Simulation summary

r²SCAN run on orthorhombic V-Pt-Al compound V12PtAl3 [Pmmm] finished: nearest neighbours (V–V) = 2.31 Å, nearest neighbours (V–Al) = 2.64 Å, nearest neighbours (V–Pt) = 2.65 Å
r²SCAN run on Tl2Gd3Cu5S8 [Cm] finished: nearest neighbours (Cu–S) = 2.25 Å, nearest neighbours (Gd–S) = 2.67 Å, nearest neighbours (Tl–Cu) = 2.96 Å, nearest neighbours (Tl–S) = 3.07 Å
r²SCAN run on tetragonal Ti-Pd-Cu compound Ti2PdCu2 [P4/nmm] finished: nearest neighbours (Cu–Cu) = 2.55 Å, nearest neighbours (Ti–Cu) = 2.61 Å, nearest neighbours (Ti–Pd) = 2.62 Å
r²SCAN run on tetragonal Ti-Mn-Ir compound Ti3MnIr4 [P4/mmm] finished: nearest neighbours (Ti–Ir) = 2.67 Å, nearest neighbours (Mn–Ir) = 2.69 Å
r2SCAN+rVV10 run on orthorhombic lanthanum silver telluride LaAgTe2 [Amm2] finished: nearest neighbours (Ag–Te) = 2.71 Å, nearest neighbours (La–Te) = 3.20 Å
r²SCAN run on triclinic FrPt(SO4)2 [P-1] finished: nearest neighbours (S–O) = 1.44 Å, nearest neighbours (Pt–O) = 1.96 Å, nearest neighbours (Fr–O) = 3.23 Å
r²SCAN run on hexagonal strontium germanide Sr3Ge5 [P-62m] finished: nearest neighbours (Ge–Ge) = 2.51 Å, nearest neighbours (Sr–Ge) = 3.33 Å
r2SCAN+rVV10 run on orthorhombic AgOsCl2F6 [Cmmm] finished: nearest neighbours (Os–F) = 1.88 Å, nearest neighbours (Cl–Cl) = 2.00 Å, nearest neighbours (Ag–F) = 2.30 Å
r2SCAN+rVV10 run on orthorhombic In-Sn-Bi compound In5SnBi2 [Pbam] finished: nearest neighbours (In–In) = 3.28 Å, nearest neighbours (In–Sn) = 3.28 Å, nearest neighbours (In–Bi) = 3.29 Å
r2SCAN+rVV10 run on monoclinic Cd2Sb3Br [C2/c] finished: nearest neighbours (Cd–Br) = 2.77 Å, nearest neighbours (Cd–Sb) = 2.78 Å
r2SCAN+rVV10 run on monoclinic Ba6PSe2I3 [C2/m] finished: nearest neighbours (Ba–P) = 3.16 Å, nearest neighbours (Ba–Se) = 3.25 Å, nearest neighbours (Ba–I) = 3.55 Å
r2SCAN+rVV10 run on rhombohedral CeBr2F [R3m] finished: nearest neighbours (Ce–F) = 2.40 Å, nearest neighbours (Ce–Br) = 3.10 Å
r²SCAN run on SrCaAu [Pnma] finished: nearest neighbours (Ca–Au) = 3.09 Å, nearest neighbours (Sr–Au) = 3.43 Å
r²SCAN run on Ga6Cr4Se15 [Cm] finished: nearest neighbours (Ga–Se) = 2.32 Å, nearest neighbours (Cr–Se) = 2.48 Å
r2SCAN+rVV10 run on monoclinic TlThSe2Cl [P2_1/m] finished: nearest neighbours (Th–Cl) = 2.64 Å, nearest neighbours (Th–Se) = 2.87 Å, nearest neighbours (Tl–Se) = 3.27 Å
r²SCAN run on Ti4V2Al3C3 [C2/c] finished: nearest neighbours (V–C) = 2.02 Å, nearest neighbours (Ti–C) = 2.10 Å, nearest neighbours (V–Al) = 2.81 Å
r²SCAN run on ZrVGa2 [Pnma] finished: nearest neighbours (Ga–Ga) = 2.55 Å, nearest neighbours (V–Ga) = 2.62 Å, nearest neighbours (Zr–Ga) = 2.77 Å
r2SCAN+U run on orthorhombic sodium cobalt oxide Na9Co2O7 [Pca2_1] finished: nearest neighbours (Co–O) = 1.81 Å, nearest neighbours (Na–O) = 2.23 Å
r²SCAN run on monoclinic scandium iridium silicide Sc3IrSi3 [C2/m] finished: nearest neighbours (Ir–Si) = 2.35 Å, nearest neighbours (Si–Si) = 2.41 Å, nearest neighbours (Sc–Si) = 2.74 Å
r²SCAN run on rhombohedral sodium indium hafnium sulfide Na3In3HfS8 [R-3m] finished: nearest neighbours (Hf–S) = 2.57 Å, nearest neighbours (In–S) = 2.61 Å, nearest neighbours (Na–S) = 2.87 Å
r2SCAN+rVV10 run on BaZnS2 [Pnma] finished: nearest neighbours (Zn–S) = 2.33 Å, nearest neighbours (Ba–S) = 3.15 Å
r²SCAN run on orthorhombic Ba-Pt-Zn compound Ba2Pt2Zn [Fdd2] finished: nearest neighbours (Pt–Zn) = 2.61 Å, nearest neighbours (Ba–Pt) = 3.19 Å
r²SCAN run on tetragonal magnesium silver germanide Mg2AgGe [P4/mmm] finished: nearest neighbours (Mg–Ag) = 2.88 Å, nearest neighbours (Mg–Ge) = 2.89 Å
r²SCAN run on tetragonal Ta-Nb-Pd compound Ta2Nb2Pd [I4/mmm] finished: nearest neighbours (Ta–Pd) = 2.82 Å, nearest neighbours (Nb–Nb) = 2.83 Å